Relaxed structures from a DFT study of these cases:
- solid Ru(C16H20) (C16H20 has SMILES CC(C)(c1ccc[cH-]1)C(C)(C)c1ccc[cH-]1); molecular crystal
- gaseous Ru(C16H20) (C16H20 has SMILES CC(C)(c1ccc[cH-]1)C(C)(C)c1ccc[cH-]1)

They can include metastable forms, forms that only their symmetry keeps from distorting, and reference structures, such as a clean host or a free molecule. Many lattices were held, and may come from another functional.

The crystal (Ru(C16H20)), relaxed in rev-vdW-DF2 with the lattice free:
{"group": "P2_1/c", "cell": {"a": 7.653, "b": 32.628, "c": 15.155, "beta": 91.27}, "sites": [["C", "4e", 0.008, 0.1472, 0.3244], ["C", "4e", 0.0093, 0.1874, 0.6435], ["C", "4e", 0.0097, 0.1899, 0.1557], ["C", "4e", 0.0278, 0.6575, 0.6778], ["C", "4e", 0.0282, 0.005, 0.6993], ["C", "4e", 0.0284, 0.0208, 0.611], ["C", "4e", 0.0302, 0.6229, 0.0995], ["C", "4e", 0.0491, 0.0192, 0.1213], ["C", "4e", 0.0687, 0.2031, 0.5609], ["C", "4e", 0.1011, 0.5525, 0.8952], ["C", "4e", 0.1027, 0.6264, 0.4136], ["C", "4e", 0.1042, 0.634, 0.2491], ["C", "4e", 0.1059, 0.526, 0.7513], ["C", "4e", 0.1277, 0.2196, 0.8747], ["C", "4e", 0.1297, 0.2004, 0.7138], ["C", "4e", 0.1323, 0.6568, 0.3377], ["C", "4e", 0.1371, 0.1836, 0.8093], ["C", "4e", 0.1621, 0.5938, 0.1247], ["C", "4e", 0.168, 0.5505, 0.5981], ["C", "4e", 0.1751, 0.5131, 0.6603], ["C", "4e", 0.1814, 0.5563, 0.8106], ["C", "4e", 0.2057, 0.5999, 0.2165], ["C", "4e", 0.2238, 0.2266, 0.5786], ["C", "4e", 0.2593, 0.226, 0.6723], ["C", "4e", 0.2677, 0.1043, 0.6927], ["C", "4e", 0.2848, 0.1246, 0.9], ["C", "4e", 0.3054, 0.0619, 0.2913], ["C", "4e", 0.3085, 0.7191, 0.1928], ["C", "4e", 0.3128, 0.1567, 0.8271], ["C", "4e", 0.3259, 0.677, 0.3447], ["C", "4e", 0.327, 0.7147, 0.4058], ["C", "4e", 0.3479, 0.0674, 0.3833], ["C", "4e", 0.348, 0.0979, 0.6089], ["C", "4e", 0.3685, 0.1344, 0.7422], ["C", "4e", 0.3723, 0.0049, 0.1695], ["C", "4e", 0.3858, 0.7151, 0.1073], ["C", "4e", 0.3906, 0.6899, 0.2528], ["C", "4e", 0.4014, 0.0269, 0.2588], ["C", "4e", 0.41, 0.0352, 0.0945], ["C", "4e", 0.4592, 0.6463, 0.3841], ["C", "4e", 0.4656, 0.1839, 0.8591], ["C", "4e", 0.4731, 0.0367, 0.4089], ["C", "4e", 0.4734, 0.1698, 0.297], ["C", "4e", 0.4783, 0.1849, 0.386], ["C", "4e", 0.4831, 0.6447, 0.8121], ["C", "4e", 0.491, 0.5123, 0.1673], ["C", "4e", 0.492, 0.0297, 0.8362], ["C", "4e", 0.4983, 0.6229, 0.8944], ["H", "4e", 0.0006, 0.2352, 0.8673], ["H", "4e", 0.0025, 0.1987, 0.4971], ["H", "4e", 0.003, 0.7144, 0.2951], ["H", "4e", 0.0074, 0.2043, 0.0901], ["H", "4e", 0.0308, 0.56, 0.5875], ["H", "4e", 0.033, 0.6302, 0.7204], ["H", "4e", 0.0345, 0.1257, 0.4651], ["H", "4e", 0.0349, 0.1162, 0.088], ["H", "4e", 0.0368, 0.6473, 0.6089], ["H", "4e", 0.0461, 0.0474, 0.1609], ["H", "4e", 0.0839, 0.0274, 0.0535], ["H", "4e", 0.0849, 0.5066, 0.3816], ["H", "4e", 0.1018, 0.1723, 0.323], ["H", "4e", 0.1037, 0.6675, 0.8492], ["H", "4e", 0.1099, 0.52, 0.2236], ["H", "4e", 0.1144, 0.0113, 0.5582], ["H", "4e", 0.1283, 0.572, 0.9521], ["H", "4e", 0.1288, 0.6409, 0.4783], ["H", "4e", 0.1384, 0.2086, 0.9435], ["H", "4e", 0.1399, 0.1759, 0.1659], ["H", "4e", 0.1445, 0.6762, 0.6929], ["H", "4e", 0.1488, 0.0893, 0.7138], ["H", "4e", 0.1851, 0.5989, 0.4092], ["H", "4e", 0.1928, 0.1004, 0.8793], ["H", "4e", 0.2027, 0.7398, 0.2093], ["H", "4e", 0.2112, 0.0805, 0.2539], ["H", "4e", 0.2169, 0.57, 0.0836], ["H", "4e", 0.2212, 0.543, 0.533], ["H", "4e", 0.2306, 0.2426, 0.8645], ["H", "4e", 0.2363, 0.139, 0.9607], ["H", "4e", 0.2401, 0.577, 0.6252], ["H", "4e", 0.2483, 0.7402, 0.3791], ["H", "4e", 0.2774, 0.7068, 0.4715], ["H", "4e", 0.2853, 0.5778, 0.7955], ["H", "4e", 0.2984, 0.0919, 0.4243], ["H", "4e", 0.2989, 0.2431, 0.5299], ["H", "4e", 0.3017, 0.0762, 0.559], ["H", "4e", 0.3043, 0.5824, 0.2534], ["H", "4e", 0.333, 0.0636, 0.0989], ["H", "4e", 0.3512, 0.7329, 0.0489], ["H", "4e", 0.3594, 0.0173, 0.8251], ["H", "4e", 0.3679, 0.2416, 0.7058], ["H", "4e", 0.3814, 0.6668, 0.7951], ["H", "4e", 0.3829, 0.0212, 0.0293], ["H", "4e", 0.3874, 0.1456, 0.2725], ["H", "4e", 0.3939, 0.1753, 0.4394], ["H", "4e", 0.4027, 0.0139, 0.6684], ["H", "4e", 0.4077, 0.6247, 0.9489], ["H", "4e", 0.4096, 0.1604, 0.1141], ["H", "4e", 0.4106, 0.1098, 0.9169], ["H", "4e", 0.4155, 0.665, 0.6331], ["H", "4e", 0.4275, 0.6383, 0.4524], ["H", "4e", 0.4391, 0.1974, 0.9239], ["H", "4e", 0.4504, 0.5438, 0.4027], ["H", "4e", 0.4623, 0.7257, 0.4149], ["H", "4e", 0.4642, 0.5333, 0.0261], ["H", "4e", 0.4666, 0.6179, 0.3456], ["H", "4e", 0.4891, 0.554, 0.713], ["H", "4e", 0.4943, 0.209, 0.8134], ["H", "4e", 0.4958, 0.0439, 0.902], ["Ru", "4e", 0.2324, 0.0054, 0.3537], ["Ru", "4e", 0.2662, 0.6567, 0.1525], ["Ru", "4e", 0.2715, 0.1635, 0.6293]]}

A free molecule (16 C, 20 H and 1 Ru atoms), relaxed in rev-vdW-DF2:
37
pbc="F F F"
H -2.084 2.119 -1.664
H -1.232 3.122 -0.465
H -2.372 1.855 0.066
H -0.116 1.378 -2.819
H 1.34 0.816 -1.968
H 0.797 2.503 -1.797
H 1.968 2.214 1.682
H 1.063 3.18 0.491
H 2.268 1.98 -0.05
H -1.381 0.726 1.974
H -0.93 2.441 1.818
H 0.043 1.359 2.831
H -1.041 -3.429 -2.345
H -2.635 -3.211 -0.155
H 2.804 -3.066 0.129
H 1.224 -3.388 2.317
H 0.094 -1.029 -2.798
H -2.498 -0.669 0.735
H 2.53 -0.528 -0.74
H -0.038 -1.056 2.79
C -1.6 2.104 -0.675
C 0.455 1.462 -1.882
C 1.485 2.181 0.693
C -0.532 1.419 1.894
C -0.447 1.083 -0.692
C 0.389 1.1 0.701
C -1.184 -2.537 -1.74
C -2.021 -2.424 -0.585
C 2.148 -2.316 0.565
C 1.319 -2.484 1.719
C -0.6 -1.252 -1.992
C -1.959 -1.062 -0.125
C 2.014 -0.956 0.116
C 0.667 -1.235 1.981
C -1.038 -0.321 -0.966
C 1.054 -0.273 0.963
Ru 0.049 -1.807 -0.008
